First-principles data

SnC [Imm2] / r²SCAN / lowest zone-center optical phonon frequency (negative if imaginary) 100.5 cm-1
rhombohedral ordered Cd0.25Hg0.75S0.75Se0.25 [R3m] / GGA-PBEsol / lowest zone-center optical phonon frequency (negative if imaginary) 19.95 cm-1 / directionally averaged lattice thermal conductivity κ_L at 300 K 0.979 W m⁻¹ K⁻¹ / phonon thermal conductivity perpendicular to the c-axis at 300 K 1.151 W m⁻¹ K⁻¹ / directionally averaged lattice thermal conductivity at 300 K without isotope scattering 0.987 W m⁻¹ K⁻¹
tetragonal Co4NiPtGa6 [I4/mmm] / r²SCAN / lowest zone-center optical phonon frequency (negative if imaginary) 52.26 cm-1
orthorhombic magnesium germanium phosphide [Pna2_1] / r²SCAN / lowest zone-center optical phonon frequency (negative if imaginary) 81.84 cm-1 / average ε_∞ 8.252 / n_∞ (orientational average) 2.873
ZnO [I4/m] / r2SCAN+D3(BJ) / lowest zone-center optical phonon frequency (negative if imaginary) 68.67 cm-1 / average ε_∞ 3.691 / n_∞ (orientational average) 1.921 [expt.: ZnO (P63mc): electronic permittivity = 3.7 (optical frequencies), refractive index = 2 (visible)]
tetragonal Ba2Ca2As2O [I4/mmm] / MACE-MPA-0 (machine-learned potential) / lowest zone-center optical phonon frequency (negative if imaginary) 62.58 cm-1
tetragonal Y2PBi [P4/nmm] / GGA-PBEsol / lowest zone-center optical phonon frequency (negative if imaginary) -26.80 cm-1
TaWMo2 [Cmmm] / EAM (force field) / lowest zone-center optical phonon frequency (negative if imaginary) 78.02 cm-1
tetragonal Cu2TlAlSe4 [I-42m] / PET-OMat-S (machine-learned potential) / lowest zone-center optical phonon frequency (negative if imaginary) 49.64 cm-1
tetragonal ZnTlAlS4 [I-4] / PET-OMAD-S (machine-learned potential) / lowest zone-center optical phonon frequency (negative if imaginary) 75.29 cm-1 / directionally averaged lattice thermal conductivity κ_L at 300 K 5.596 W m⁻¹ K⁻¹ / phonon thermal conductivity perpendicular to the c-axis at 300 K 5.778 W m⁻¹ K⁻¹ / lattice thermal conductivity in the c direction at 300 K 5.230 W m⁻¹ K⁻¹ / directionally averaged lattice thermal conductivity at 300 K without isotope scattering 5.701 W m⁻¹ K⁻¹
monoclinic Zn3PdAg [C2/c] / PET-OMat-S (machine-learned potential) / lowest zone-center optical phonon frequency (negative if imaginary) 26.71 cm-1
SrCoF6 [R-3m] / r²SCAN / lowest zone-center optical phonon frequency (negative if imaginary) -45.95 cm-1